Compound  Symmetry  Case  Functional  Remark  Result
W_2 cluster on Si(100)-(2×1) with F on both dimer atoms, one apiece  -  lowest form found, including any reaction with the surface  r²SCAN+rVV10  this method missed its lab check; an atom lies within the surface; it reacts with the surface, and a lower structure may well be missing  binding energy per atom against isolated adatoms (positive if bound) 0.89 eV; energy per atom relative to the bulk metal 2.86 eV; binding energy per atom against free atoms (positive if bound) 5.49 eV
tantalum interstitial in amorphous Cu<sub>50</sub>Ta<sub>50</sub>  -  relaxed from the largest voids, mean over sites  r2SCAN meta-GGA  not checked against measurements; a learned potential made the glass; other atoms move most in some hops  solution energy at the easiest hop's saddle (against bulk Ta) 2.26 eV
beta-ZrF<sub>4</sub> (100)  -  ligand transfer F* + TiCl4 → Cl* + TiFCl3, which hands Cl to a top Zr atom (originally bonded to 6 F), 1.54 nm² cell  transition-state theory on RPBE//r²SCAN+rVV10  r2SCAN+rVV10 missed its lab check on barriers; a higher saddle may lie on the way; a lower path may exist; the products lie above the transition state; the saddle may be that of another motion  log10 of the rate of crossing the barrier in s⁻¹ (from the gas at 1 Torr, per free site, 150 °C) -13.3; log10 of the rate of crossing the barrier in s⁻¹ (from the gas at 1 Torr, per free site, 250 °C) -10.8; log10 of the rate of crossing the barrier in s⁻¹ (from the gas at 1 Torr, per free site, 350 °C) -9.0
amorphous 2:1:3 indium-gallium-zinc oxide  -  In atom (bonded to 5 O and 1 H; to 6 O without the defect; 2.28 Å from the defect) at an O vacancy holding one H (charge +1; as H on metal; the missing O was bonded to 2 In, 1 Ga and 1 Zn; nearest metals In at 2.1 Å, In at 2.3 Å, Ga at 2.3 Å, Zn at 3.0 Å and Zn at 3.4 Å)  r2SCAN meta-GGA  such values missed their lab check, which had only other elements; a learned potential made the glass; the sign means little, as η is near 1  quadrupole coupling C_Q of ¹¹⁵In -265 MHz; field-gradient asymmetry η 0.96
amorphous indium zinc oxide with an atomic In:Zn ratio of 1:1  -  O atom (bonded to 3 In; 2.67 Å from the defect) at interstitial H (charge +1; as a hydroxyl; nearest metals Zn at 2.4 Å, Zn at 2.6 Å, In at 2.6 Å, In at 2.8 Å and In at 3.0 Å)  LAK on r²SCAN geometries  such values missed their lab check; a learned potential made the glass  quadrupole coupling C_Q of ¹⁷O 4.82 MHz
monoclinic HfO2  P21/c  Sr on Hf's site next to interstitial H, net spin 1 μB at charge +2 and 0 μB at charge +1, in a metastable form at charge +1  HISS + one-dimensional multiphonon theory with HSE06 coupling  the host also self-traps holes; from an extrapolated curve; such values missed their lab check badly, and real capture can be far faster  direct multiphonon capture cross-section at 300 K (hole capture at charge +1) 4.1e-17 cm²
reaction Sc(MeCp)3* → Sc(MeCp)2* + (MeCp)* on Al/Sc-terminated Al3Sc(111)  -  -  rev-vdW-DF2  this method missed its lab check; only an estimate, as no saddle converged  activation barrier from the adsorbed reactant 0.79 eV; energy of the transition state relative to the gas-phase reactant -0.84 eV
low-cristobalite SiO<sub>2</sub> (101) facet terminated by single silanols at 4.9/nm²  -  N atom (in C2H7NSi; bonded to 2 C and Si; accepting an H bond from O) of the adsorbed product of the step O-SiH(NMe2)2* + H → O-SiH(NMe2)* + HNMe2 (earlier: SiH(NMe2)3 binds at O-H and loses NMe2 as HNMe2), coverage 0.61 per nm²  r²SCAN+rVV10  the product may have lower forms  bond length N-C 1.47 Å; bond length N-Si 1.75 Å; hydrogen-bond length from H to its acceptor (accepted from O) 1.65 Å; height above the adsorbate-free surface's top heavy atom 1.7 Å
amorphous-phase AlN  -  one H2O molecule, at one cell's lowest site, centred 2.48 Å from the nearest atom of the undisturbed glass, closest contact H to N 1.62 Å  PBE0-D3(BJ) on r²SCAN+rVV10 geometries  not checked against measurements; a learned potential made the glass; bonds of the glass change; for the intact gas, which may also react with the glass  solution energy (from the free gas, negative if bound) -0.33 eV
surface reaction Ti(CH<sub>3</sub>)Cl<sub>3</sub>* → Ti(CH<sub>2</sub>)Cl<sub>3</sub>* + H* on the Al-terminated γ-TiAl(110) surface  -  -  rev-vdW-DF2  this method missed its lab check  activation barrier from the adsorbed reactant 1.41 eV; energy of the transition state relative to the gas-phase reactant -0.95 eV
monoclinic (P21/c) ZrO2 with Y on 6.25% of the cation sites and compensating vacancies on 1.56% of the O sites, with the dopants filling adjacent cation planes in turn, normal to the polar phase's c axis  -  stress-free, Zr30Y2O63 cell  r2SCAN meta-GGA  not checked against measurements  energy relative to the polar Pca21 phase -41.8 meV per formula unit
bulk ZnF2  P42/mnm  etch reaction ZnF2(s) + 2 C2H6(g) → Zn(C2H5)2(g) + 2 HF(g)  rev-vdW-DF2//r²SCAN+rVV10  only r2SCAN+rVV10 has a lab check's verdict  overall reaction energy per atom removed 4.07 eV
gaseous SeH(OtBu)  -  name: (tert-butoxo)hydridoselenium  binary-encounter-Bethe (BEB) theory on Hartree-Fock orbitals with an ωB97M-V threshold  not checked against measurements  electron-impact ionization rate coefficient (Maxwellian electrons, kT = 2 eV) 4.3e-16 m³/s; electron-impact ionization rate coefficient (Maxwellian electrons, kT = 3 eV) 3.2e-15 m³/s; electron-impact ionization rate coefficient (Maxwellian electrons, kT = 5 eV) 2e-14 m³/s; electron-impact ionization rate coefficient (Maxwellian electrons, kT = 10 eV) 1.1e-13 m³/s
bare (0001) surface of α-Al<sub>2</sub>O<sub>3</sub>  -  ordered monolayer of the phosphonic acid C11H25O3P (R-PO(OH)2 → RPO3H* + H*, R = undecyl, H* on a surface anion), 3.41 molecules per nm², 2 per cell  r²SCAN+rVV10 on rev-vdW-DF2 geometries  not checked against measurements; protons moved, so the layer isn't quite the equation's product; includes a rearrangement of the surface  reaction energy per molecule (from the uncoated surface and the gas, negative if favourable) -4.57 eV
electron-attachment-induced PH<sub>3</sub> loss from gas-phase ZnCl<sub>2</sub>(PH<sub>3</sub>) giving ZnCl<sub>2</sub>⁻  -  -  B2GP-PLYP-D3(BJ)//ωB97X-D3(BJ)  not checked against measurements  thermochemical threshold energy at 0 K -0.64 eV
β-Si<sub>3</sub>N<sub>4</sub>(0001) bearing 6.0 NH<sub>2</sub> groups and 6.0 NH groups per nm²  -  reaction N-H* + N-SiH(NMe2)2* → (N)2SiH(NMe2)* + HNMe2 (later ligand exchange; following N-H* + SiH(NMe2)3 → N-SiH(NMe2)2* + HNMe2; the grafted Si is bonded to one NH of the surface), 1.50 nm² cell  RPBE//r²SCAN+rVV10  r2SCAN+rVV10 missed its lab check on barriers; a lower path may exist; may be largely strain  activation barrier 2.26 eV; reverse barrier (from an intermediate) 1.45 eV; overall barrier (largest rise from any state to a later one, desorption included) 2.31 eV
CH2CCH adsorbed on Si-terminated NiSi2(111)  -  -  r²SCAN+rVV10//rev-vdW-DF2  the same calculation in rev-vdW-DF2 missed its lab check  formation energy (against CH4(g) and H2(g)) 3.96 eV
zinc blende GaN with B on 8.33% of the cation sites  -  stress-free, one quasi-random Ga44B4N48 cell  HSE06 on r²SCAN+rVV10 geometries  not checked against measurements  energy relative to the wurtzite phase 16.1 meV per formula unit
wurtzite-structure Al<sub>0.67</sub>Sc<sub>0.33</sub>N with 16.7% of its cation sites occupied by Y  -  (0001) film at -2% biaxial strain, one quasi-random Al24Sc16Y8N48 cell  r2SCAN meta-GGA  the same calculation in r2SCAN+rVV10 missed its lab check  optical permittivity perpendicular to c 5.36; optical permittivity along c 5.51
an extra Mo atom in amorphous TiN  -  relaxed from the largest voids, mean over sites  r2SCAN meta-GGA  this method missed its lab check; a learned potential made the glass; the glass settled further at some sites; single hops understate the barrier to diffusion  barrier of the easiest single hop 2.09 eV; solution energy at the easiest hop's saddle (against bulk Mo) 3.12 eV
ZrO<sub>2</sub>:Gd (Pca2₁, 6.25% cation-site substitution, 1.56% of O sites vacant for charge balance)  -  (001) film at 0% biaxial strain, one quasi-random Zr30Gd2O63 cell, single domain, axis 1 the long one and 3 along the polarization as counted from fluorite  r2SCAN meta-GGA  not checked against measurements  elastic constant C44 74 GPa; elastic constant C55 72 GPa; elastic constant C66 106 GPa
gas-phase dissociative electron attachment e⁻ + Zn(vinyl)2 → Zn(vinyl) + C2H3⁻  -  -  r²SCAN-D4//ωB97X-D3(BJ)  not checked against measurements  thermochemical threshold energy at 0 K 2.81 eV
SiCl2 adsorbed on Ru(0001), with a quarter layer of O in hcp hollows (2×2)  -  coverage 0.99 per nm², intact  vdW-DF2  not checked against measurements; a bond of the surface opens  adsorption energy (negative if bound) -2.29 eV
amorphous-phase LaAlO<sub>3</sub>  -  reaction La-O + NH3 → La-NH2 + H-O of one molecule with one La-O bond, at one 2.45 Å bond picked as typical, with the attacked La bonded to 6 O, and the leaving O to 1 Al and 3 La at angles of 99°, 112° and 121° to the bond, in the product  r²SCAN+rVV10  a learned potential made the glass; other bonds change too; the attacked bond doesn't fully break  distance from the attacked La to the leaving O 2.56 Å; distance from the attacked La to the molecule's N 2.52 Å; distance from the molecule's N to the transferred H 3.64 Å; distance from the leaving O to the transferred H 1.00 Å
vacant O site near the boundary between non-crystalline HfO<sub>2</sub> and non-crystalline In<sub>3</sub>GaZn<sub>2</sub>O<sub>8</sub>  -  0.7 Å into the amorphous In3GaZn2O8 from interface 2, at a site bonded to 1 Hf + 3 In, Fermi level at the VBM of amorphous In3GaZn2O8, against O2 molecules  r2SCAN meta-GGA  one site in one model; not converged with the cell's size; a lower structure may be missing; not checked against measurements  formation energy (charge +2) 0.58 eV
α-GeTe  R3m  interstitial O  DD-RSH-CAM + a hydrogenic model with r²SCAN's band mass  a lower state may be missing; spin-orbit coupling matters here, and is left out; this method missed its lab check  transition level above valence band (0/-1) 0.00 eV; transition level below conduction band (0/-1) 0.55 eV; transition level above valence band (-1/-2) 0.00 eV; transition level below conduction band (-1/-2) 0.55 eV
F-covered Mo(110) (0.9 F atoms per nm² on the terrace)  -  etch step *MoF5 + *F → MoF6(g) (the Mo is an adatom, and takes F from the terrace), 1.12 nm² cell  r²SCAN+rVV10  the initial surface has a lower form  zero-point correction to the reaction energy (to the separated products) 0.02 eV
α-GaN  -  Ti interstitial defect, net spin 1 μB at charge +3 and 2 μB at charge +2  HSE06 hybrid DFT  -  transition level above valence band (+3/+2) 1.88 eV; transition level below conduction band (+3/+2) 1.33 eV
otherwise hydrogen-covered silicon (001)-(2×1) surface  -  reaction Si2H5* → SiH* + SiH4(g) (elimination from an adsorbed fragment; the group's SiH3 leaves with one of its own H atoms) at the two atoms of one dimer (Ge-Si2H5 and Ge-H), 2.36 nm² cell  HSE06-D3(BJ)//r²SCAN+rVV10  not checked against measurements  reaction energy (to the separated products) 2.04 eV; reaction energy (to the adsorbed products, before desorption) 1.84 eV; desorption energy of the gaseous product 0.20 eV
4H-SiC  -  Ta at the Si position, on the quasi-cubic site of Si, net spin 1 μB at charge 0 and 2 μB at charge -1  HSE06 hybrid DFT  such energies were too low in their lab check  vertical photoionization energy (electron release from charge -1) 0.38 eV; vertical emission energy if radiative (hole capture at charge -1) 2.76 eV
interstitial C in the subsurface of Si-terminated C54-TiSi<sub>2</sub>(111)  -  axes a < b < c, 1.5 C atoms/nm², most stable site up to 2.15 Å deep  BEEF-vdW on rescaled rev-vdW-DF2 geometries  the same calculation in rev-vdW-DF2 missed its lab check on pure metals; the clean surface is partly reconstructed; a host atom moved far off its site  absorption energy (C taken from gaseous CH4 minus 2 H2, negative if exothermic) 2.54 eV
aqueous cleavage of the Si-Si bond of Si(AsH2)(SiH3)(OH)-SiH3 (a cluster model of silicon with arsenic) by water  -  3 further explicit waters, in pure water, an alternative to the lowest path found, associative path  LC-ωPBE-D3(BJ)/SMD//B3LYP-D4  this method missed its lab check  Gibbs energy barrier at 25 °C (largest rise from the reactants or any minimum reached first) 121.4 kJ/mol